Simulation summary

At the HSE06 level, the (100) facet of YBiSe in P4/nmm, No. 129 (6.3 Å slab) (remark: doubtful: it includes the strain energy of another functional's geometry) shows a γ_surf of 0.73 J/m^2.